First-principles data

1. cubic CaTm₂O₄ in Fd3̄m: DFT (PBE) density 6.81 g/cm³
2. cubic YCu₄Fe₃O₁₂ in Im3̄: r2SCAN meta-GGA magnetic moment 0.37 μB per atom
3. YHf2NbO8 in P1: r2SCAN meta-GGA volume 11.8 Å³ per atom
4. monoclinic LiNiSi₂O₆ in C2/c, element: Li: r2SCAN+U calculated band gap with all the Li removed 0.61 eV